At the r2SCAN + spin-orbit coupling level, p-type conduction in hexagonal Ca3C3Se in P-6m2 shows a Seebeck coefficient at 600 K (doping 1e+18 per cm³) of 604 μV/K, a Seebeck coefficient at 600 K (doping 1e+19 per cm³) of 408 μV/K, a Seebeck coefficient at 600 K (doping 1e+20 per cm³) of 222 μV/K and a Seebeck coefficient at 600 K (doping 1e+21 per cm³) of 78 μV/K.

According to HSE06 + spin-orbit coupling, p-type conduction in tetragonal KMgSb in P4/nmm has a Seebeck coefficient at 600 K (doping 1e+18 per cm³) of 580 μV/K, a Seebeck coefficient at 600 K (doping 1e+19 per cm³) of 383 μV/K, a Seebeck coefficient at 600 K (doping 1e+20 per cm³) of 196 μV/K and a Seebeck coefficient at 600 K (doping 1e+21 per cm³) of 73 μV/K.